Q: What does r²SCAN give for silicon (space group Fd-3m) substitutionally doped with indium to 2.3×10²⁰ atoms/cm³ (0.463 atomic percent) (periodic array of neutral dopants, at the undoped r2SCAN lattice) (remark: not checked against measurements)?
A: The calculated lattice-strain component of ΔEg upon doping is 0.005 eV.

Q: What does r²SCAN give for GaAs (space group F-43m) doped with Te to 1.4×10²¹ cm⁻³ (6.25% substitution of As) (periodic array of neutral dopants, at the undoped r2SCAN lattice) (remark: not checked against measurements; rough, as the carriers share unlike valleys)?
A: The calculated lattice-strain component of ΔEg upon doping is -0.209 eV.

Task: estimate the r²SCAN result for crystalline germanium (Fd-3m) doped to 1.4×10²¹ cm⁻³ with substitutional thallium (3.12 atomic percent) (periodic array of neutral dopants, at the undoped r2SCAN lattice) (remark: not checked against measurements).
Answer: calculated lattice-strain component of ΔEg upon doping -0.060 eV